reaction Al(CH3CH(CH2)CH3)2(CH2CHCH2)* → Al(CH3CH(CH2)CH3)(CH2CHCH2)* + CH3CH(CH2)CH3* on Al/Ni-terminated NiAl(110) by optB88-vdW//rev-vdW-DF2 (remark: the same calculation in rev-vdW-DF2 missed its lab check; the barrier may be far too high, as the path may not begin at the reactant's lowest pose) -> reaction barrier measured from the adsorbed reactant 0.40 eV, transition-state energy relative to the gas-phase reactant -1.15 eV
the reaction PH* → H* + P* on Al/Rh-terminated RhAl(110) by r2SCAN+rVV10//rev-vdW-DF2 (remark: the same calculation in rev-vdW-DF2 missed its lab check) -> reaction barrier measured from the adsorbed reactant 0.27 eV
the reaction MoO(OH)* → MoO* + OH* on Mo/Si-terminated tetragonal MoSi2(110) by r2SCAN+rVV10//rev-vdW-DF2 (remark: the same calculation in rev-vdW-DF2 missed its lab check) -> reaction barrier measured from the adsorbed reactant 1.90 eV
reaction cyclo[C(C(C)(CH2))CHCHC(CO)CHCH]* → cyclo[C(C(C)(CH2))CHCHCCHCH]* + CO* on Ru(10-11) by r2SCAN+rVV10//rev-vdW-DF2 (remark: the same calculation in rev-vdW-DF2 missed its lab check) -> reaction barrier measured from the adsorbed reactant 1.17 eV